DFT results

When tetragonal Ag₃Mg₄ [I4/mmm] is calculated with PBEsol, the minimum optical phonon frequency ω_min at the Γ point (imaginary modes negative) is 69.71 cm^-1.
We ran EAM (force field) on orthorhombic Al₈Co₂Fe [Immm] (remark: not the ground state; doubtful: it relaxed to a cell whose proportions differ from the given one's by over 8%) and found that its minimum optical phonon frequency ω_min at the Γ point (imaginary modes negative) is 83.03 cm^-1.